Computed values

Rb2TiCl5 [P4/mmm, tetragonal] by PBEsol+DMFT → largest lasting magnetic moment of any d shell in the paramagnetic regime 0.987 μ_B, maximum short-time (τ = 0) d-shell moment 1.397 μ_B
Nb3GaN [Cmcm, orthorhombic], (001) in-plane biaxial strain of +1.6% by MACE-MPA-0 (machine-learned potential) → energy relative to the unstrained structure 6.637 meV/atom, avg. in-plane stress (+ = tension) 4.389 GPa
K2TlPO4 [Imm2, orthorhombic] by GW (G0W0@r2SCAN) → onset of the high-absorption region (α ≥ 10/μm) 6.134 eV, reflectance at 589 nm 6.743 %, refractive index at a wavelength of 589 nm 1.702, extinction coefficient at 589 nm 0.000, refractive index at a wavelength of 193 nm 2.223, extinction coefficient at 193 nm 0.421
YCuS2 [R-3m, rhombohedral] by HSE06 → mass per unit volume 3.519 g/cc, average nearest-neighbor distance 2.289 Å, cell parameter a 4.086 Å, length of lattice vector c 21.20 Å, average nearest-neighbor distance at the 6-coordinate Y site 2.740 Å
Rb3VSeTe3 [R3m] by PBEsol → elastic constant C44 5.21 GPa
Sc2SbSe [R-3m, rhombohedral] by r2SCAN → E_form -1.47 eV/atom
Ni4In3 [I4/mmm, tetragonal] by PBEsol+DMFT → computed band gap 0.00 eV
BaLa2Co [R-3m, rhombohedral] by HSE06 → E_form 0.13 eV/atom
FeCuSe3 [R-3, rhombohedral] by rev-vdW-DF2 → magnetization M 0.00 μB per atom
UCdO4 [Cmmm], +2.4% uniaxial strain along [001], other dimensions held by PBEsol → energy relative to the unstrained structure 8.600 meV/atom, uniaxial normal stress (compression negative) 7.875 GPa
Mg3ZnO4 [Cmmm] by PBEsol → incompressibility 164 GPa
Ta6Mo [I4/mmm, tetragonal] by r2SCAN → cell parameter a 3.267 Å, length of lattice vector c 23.23 Å, mass per unit volume 15.83 g/cc, average nearest-neighbor distance 2.827 Å, shortest bond length from Mo to its first coordination sphere 2.791 Å, distance from molybdenum to the furthest atom in its first coordination sphere 2.791 Å
lead tellurite [P21/c, monoclinic] by MS2 → average electron effective mass 0.70 m_e
A15 Ti3Ir [Pm-3n], +1.5% uniaxial strain along [110] by MACE-MPA-0 (machine-learned potential) → energy relative to the unstrained structure 1.018 meV/atom, uniaxial normal stress (compression negative) 1.415 GPa
Zr2W3TiC6 [P4mm, tetragonal] by r2SCAN → E_form -0.40 eV/atom
WSn3S4Se4 [R3m, rhombohedral] by SevenNet-l3i5 (machine-learned potential) → GH 14.74 GPa, VRH Young's modulus 38.04 GPa, elastic constant C11 47.29 GPa, elastic constant C12 19.83 GPa, elastic constant C13 19.17 GPa, elastic constant C33 63.85 GPa
Pb3CdSe2Te2 [R-3m, rhombohedral], (11-20) in-plane biaxial strain of -0.75% by HSE06 → computed band gap 1.00 eV
In2GaPAs2 [I-4m2, tetragonal] by MACE-MPA-0 (machine-learned potential) → GH 25.89 GPa, VRH Young's modulus 67.91 GPa, elastic constant C11 101.0 GPa, elastic constant C12 27.89 GPa, elastic constant C13 50.86 GPa, elastic constant C33 78.62 GPa
Cd2Hg2Se3S [Pm] by PBEsol → atomic volume 27.7 Å3/atom
C12H4F4Cl2O2 [P-1, triclinic] by rVV10 → average electron effective mass 2.02 m_e
Ta2W4Mo [R-3m, rhombohedral], under uniaxial strain of -2.4% in the [0001] direction by PET-OMat-S (machine-learned potential) → energy relative to the unstrained structure 8.029 meV/atom, uniaxial normal stress (compression negative) -6.712 GPa
Ca4AgGeN2 [Amm2, orthorhombic] by r2SCAN → atomic volume 20.3 Å3/atom
YLuBi [P4/nmm, tetragonal] by v2-sregTM → density of states N(E) averaged over approximately EF ± 0.2 eV 0.787 states/eV per atom
La4Rh4AlIn [C2/m] by SevenNet-l3i5 (machine-learned potential) → GH 11.08 GPa, VRH Young's modulus 31.79 GPa, Hill-averaged Poisson ratio 0.434, vL (polycrystal) 3.466 km s⁻¹, shear sound speed (polycrystalline) 1.181 km s⁻¹, Debye temperature from elastic constants 140.2 K